Within DFT-LDA, MnAu5Sb (P4/mmm, tetragonal) is found to have an atomic orbital magnetic moment (most magnetic element) of -0.034 μB, a VRH Poisson's ratio of 0.404, a polycrystalline P-wave velocity of 3.385 km/s, a polycrystalline transverse sound velocity of 1.361 km/s and an elastic-constant Debye temperature TD of 174.0 K. Within DFT (PBEsol), Mg6MnO8 (Fm-3m) (remark: doubtful: the differences between the cells may be largely numerical noise or rounding) is found to have an atomic orbital magnetic moment (most magnetic element) of -0.017 μB. Within DFT (PBEsol), quaternary Heusler CrFeCoGe (F-43m, cubic) ((001)-plane biaxial strain: -0.8%) is found to have an atomic orbital magnetic moment (most magnetic element) of -0.008 μB, an E_strain of 0.606 meV per atom and a mean biaxial stress (tension positive) of -0.918 GPa. Within DFT (PBEsol), full-Heusler ZrCo2Ga (Fm-3m) (+2% biaxial strain in the (001) plane, other dimensions held) is found to have an atomic orbital magnetic moment (most magnetic element) of 0.022 μB, an E_strain of 12.43 meV per atom and a mean biaxial stress (tension positive) of 7.412 GPa. Within DFT (PBEsol), Hf2FeCo (P4/mmm, tetragonal) is found to have an atomic orbital magnetic moment (most magnetic element) of 0.009 μB. FeRh2Al (P4/mmm, tetragonal) (at the lattice parameters of FeRh2In) was studied in WC, where its atomic orbital magnetic moment (most magnetic element) equals 0.067 μB. Within DFT (PBEsol), FePt2Pd (Pmmm, orthorhombic) is found to have an atomic orbital magnetic moment (most magnetic element) of 0.076 μB, a VRH Poisson's ratio of 0.338, a polycrystalline P-wave velocity of 4.659 km/s, a polycrystalline transverse sound velocity of 2.305 km/s and an elastic-constant Debye temperature TD of 318.6 K. Fe3Ge (Fm-3m) (+1.5% uniaxial strain along [111]) was studied in BEEF-vdW, where its atomic orbital magnetic moment (most magnetic element) equals 0.034 μB.